{"compound": "Ag3BrI2(010) surface", "space_group": "Imm2, No. 44", "system": "thickness t = 6.7 Å", "method": "HSEsol", "ionization energy [eV]": 6.58}
{"compound": "ZnFrI3(010) surface", "space_group": "Cmc21, No. 36", "system": "thickness t = 14.7 Å", "method": "PBEsol", "ionization energy [eV]": 5.86}
{"compound": "Zn2Cd3S5(100) surface", "space_group": "C2, No. 5", "system": "thickness t = 4.5 Å", "method": "HISS", "ionization energy [eV]": 7.24}
{"compound": "AuBa2P(110) surface", "space_group": "Fm-3m, No. 225", "system": "thickness t = 11.0 Å", "method": "HSE03", "ionization energy [eV]": 3.10}
{"compound": "KRbBrI(110) surface", "space_group": "P4/mmm, No. 123", "system": "thickness t = 3.5 Å", "method": "r²SCAN", "ionization energy [eV]": 5.89}
{"compound": "CdZn4S5", "space_group": "Imm2", "system": "(100) surface, 7.7 Å film", "method": "HISS", "ionization energy [eV]": 7.12}
{"compound": "Al2Ga3InAs6(100) surface", "space_group": "C2, No. 5", "system": "thickness t = 18.2 Å", "method": "HISS+SOC", "ionization energy [eV]": 5.67}
{"compound": "Rb2YScS4", "system": "(11-20) film, about 8 Å thick, with Na for the outermost Rb", "method": "r²SCAN", "ionization energy [eV]": 4.62}
{"compound": "Cu2SiSe3(100) surface", "space_group": "Cmc21, No. 36", "system": "thickness t = 5.7 Å", "method": "vdW-DF3-opt1", "ionization energy [eV]": 5.14}
{"compound": "Zn2Cd2S3Te(11-20) surface", "space_group": "R3m, No. 160", "system": "thickness t = 10.1 Å", "method": "WC", "ionization energy [eV]": 5.26}
{"compound": "ZnInAsSe", "space_group": "R3m", "system": "(11-20) surface, 12.5 Å film", "method": "PBEsol", "ionization energy [eV]": 5.21}
{"compound": "Cd4MgTe5(11-20) surface", "space_group": "R3m, No. 160", "system": "thickness t = 4.6 Å", "method": "HSE06", "ionization energy [eV]": 5.98}
{"compound": "Na3Tl2Br5", "space_group": "C2/m", "system": "(100) surface, 12.6 Å film", "method": "rev-vdW-DF2", "ionization energy [eV]": 6.26}
{"compound": "Ca2SrTe3(11-20) surface", "space_group": "P-3m1, No. 164", "system": "thickness t = 13.6 Å", "method": "HSE12s+SOC", "ionization energy [eV]": 4.63}
{"compound": "TlCdCsCl6(11-20) surface", "space_group": "P312, No. 149", "system": "thickness t = 10.2 Å", "method": "r²SCAN+D3(BJ)-ATM", "ionization energy [eV]": 7.52}
{"compound": "MoCaBa2O6(010) surface", "space_group": "C2/m, No. 12", "system": "thickness t = 5.9 Å", "method": "r²SCAN", "remark": "doubtful", "ionization energy [eV]": 4.93}